Simulation summary

Within mBEEF, a substitutional Cr impurity at the Co site in FeCo2InN (#10) (1 out of 12) (remark: doubtful: it includes the strain energy of another functional's geometry) is found to have a substitution energy E_sub of -0.21 eV.
A substitutional Mn impurity at the Rh site in CsCl-type RhIn (#221) (1 out of 16) was studied in r²SCAN+rVV10, where its substitution energy E_sub equals 2.15 eV.
Within PET-OMat-S+D3(BJ) (machine-learned potential), a substitutional As impurity at the Sb site (13-fold site) in Ti2Fe3Sb2 (#160) (1 out of 8) is found to have a substitution energy E_sub of -0.46 eV.
A substitutional F impurity at the B site in VB2 (#164) (1 out of 36) was studied in DFT (LDA) (remark: doubtful: it includes the strain energy of another functional's geometry), where its substitution energy E_sub equals 2.87 eV.
A substitutional Ta impurity at the Zr site in Zr2Fe2In (#127) (1 out of 12) was studied in r²SCAN+rVV10, where its substitution energy E_sub equals 0.84 eV.
Within DFT (r2SCAN), a substitutional B impurity at the C site in VMoC (#29) (1 out of 8) is found to have a substitution energy E_sub of 0.50 eV.
Within hybrid DFT (HSE06), a substitutional W impurity at the Mo site (next to 7 Mo, 6 Nb and 1 V) in NbVMo3 (#15) (1 out of 18) (remark: doubtful: it includes the strain energy of another functional's geometry) is found to have a substitution energy E_sub of 0.00 eV.
A substitutional Cd impurity at the Sc site (site 2 of 5) in Mg3Sc12Zr (#123) (1 out of 24) was studied in SevenNet-0 (machine-learned potential), where its substitution energy E_sub equals -0.47 eV.
A substitutional Zn impurity at the In site (next to 4 As) in In5As3S3 (#6) (1 out of 15) was studied in DFT (LDA) (remark: doubtful: it includes the strain energy of another functional's geometry), where its substitution energy E_sub equals 0.46 eV.
A substitutional Pb impurity at the Ga site (next to 3 N) in Ga4N3As (#8) (1 out of 16) was studied in r²SCAN+SOC (remark: doubtful: it includes the strain energy of another functional's geometry), where its substitution energy E_sub equals 3.54 eV.
A substitutional Ir impurity at the Pt site in Pt2Al (#225) (1 out of 16) was studied in hybrid DFT (HSE06), where its substitution energy E_sub equals 1.16 eV.
Within r²SCAN+rVV10, a substitutional Lu impurity at the Zr site in AgFeZr2F11 (#12) (1 out of 4) is found to have a substitution energy E_sub of -0.66 eV.
C substituting for N in SrTaNO2 (I4cm) (1 in 8) was studied in hybrid DFT (HSE06), where its substitution energy E_sub equals 4.45 eV.
A substitutional Cr dopant in Nb (#229) (1 out of 32) was studied in hybrid DFT (HSE06), where its substitution energy E_sub equals 1.37 eV.
P substituting for S (site 2 of 6) in Cd3Zn5S6Te2 (P3m1) (1 in 18) was studied in DFT (PBEsol), where its substitution energy E_sub equals 1.94 eV.
Si substituting for Ge in HfGeO4 (P-421m) (1 in 4) was studied in r²SCAN+D3(BJ)-ATM, where its substitution energy E_sub equals -2.67 eV.
A substitutional C impurity at the N site in Mn3AuN (#221) (1 out of 8) was studied in DFT (PBEsol) (remark: not the ground state), where its substitution energy E_sub equals 1.20 eV.
Within r²SCAN+rVV10, a substitutional Hg impurity at the Cu site in CuCdAlTe3 (#8) (1 out of 6) (remark: doubtful: it includes the strain energy of another functional's geometry) is found to have a substitution energy E_sub of 1.12 eV.
A substitutional Cd impurity at the Sb site (4-fold site) in Sr2Pd4PSb3 (#115) (1 out of 12) was studied in PET-OMat-S (machine-learned potential), where its substitution energy E_sub equals 0.63 eV.
Within DFT (PBEsol), a substitutional Lu impurity at the La site (site 4 of 4) in Ba3La4O9 (#146) (1 out of 8) is found to have a substitution energy E_sub of -0.88 eV.
Within GAM, a substitutional Sc impurity at the Ta site in TaFe4Zn (#216) (1 out of 4) is found to have a substitution energy E_sub of -0.02 eV.
Within hybrid DFT (HSE06), a substitutional Al impurity at the Pt site in PtIn2 (#225) (1 out of 8) (remark: doubtful) is found to have a substitution energy E_sub of 2.11 eV.
Within hybrid DFT (HSE06), Zn substituting for Pd in La4PdAg3 (P4/mmm) (1 in 4) is found to have a substitution energy E_sub of 1.00 eV.
Within r²SCAN+rVV10, a substitutional W impurity at the Zr site in ZrSe3 (#11) (1 out of 12) (remark: doubtful: the k-mesh, or the interpolation on it, may be too coarse) is found to have a substitution energy E_sub of 4.51 eV.
O substituting for N in WN (Pm-3m) (1 in 12) was studied in DFT (r2SCAN), where its substitution energy E_sub equals -2.22 eV.
Within r²SCAN+rVV10, a substitutional Cd impurity at the Sb site (site 1 of 2) in hexagonal GeSb4Te7 (1 out of 16) is found to have a substitution energy E_sub of -0.47 eV.
A substitutional Au impurity at the Pd site in NbRh2Pd (#123) (1 out of 8) was studied in DFT (r2SCAN), where its substitution energy E_sub equals 0.40 eV.
A substitutional Ag impurity at the In site in hexagonal GdInO3 (1 out of 6) was studied in DFT (r2SCAN), where its substitution energy E_sub equals 4.68 eV.
N substituting for O (next to 1 Cd and 5 Mg) in Mg3CdO4 (Cmmm) (1 in 16) was studied in DFT (PBEsol), where its substitution energy E_sub equals 5.30 eV.
Within DFT (PBEsol), a substitutional In impurity at the Al site in Ti3AlB4 (#47) (1 out of 4) is found to have a substitution energy E_sub of 0.96 eV.
Within DFT (PBEsol), a substitutional Cr impurity at the Al site in AlN (#225) (1 out of 27) is found to have a substitution energy E_sub of 1.90 eV.
Ru substituting for Ir in BaIrO5 (P-1) (1 in 4) was studied in DFT (PBEsol), where its substitution energy E_sub equals -0.87 eV.